Simulation summary

When (cyclopentadienyl)tris(dimethylamido)hafnium adsorbed on a full inhibitor layer of trimethoxy(propyl)silane (bound by Si(nPr)(OMe)3 → SiC5H13O2* + CH2O* + ½ H2; 2.0 per nm²), less one molecule per cell, on bare W(110) (1.48 nm² cell) is calculated with r2SCAN+rVV10 (remark: the reference layer relaxed to a lower form), the shortest distance from the molecule's C to the surface's W is 2.27 Å, the height of the precursor's Hf above the undisturbed layer's top heavy atom is -0.6 Å and the net Bader charge of the adsorbed molecule is -1.03 e.